First-principles data

| crystal | space group | system | functional | result |
|---|---|---|---|---|
| SiB3 | Imma | Al on Si's site, site 8h at 0 0.15 0.0 | HSE06 | transition level ε(+/0) measured from the VBM 0.26 eV; donor ionization energy (+/0) 1.92 eV; acceptor ionization energy (0/-) 1.03 eV; transition level ε(0/-) measured down from the CBM 1.15 eV |
| AsIn2P | I-42d, No. 122 | arsenic self-interstitial | r2SCAN+rVV10 with HSE06 band edges | transition level ε(+/0) measured from the VBM 0.83 eV; donor ionization energy (+/0) 0.07 eV |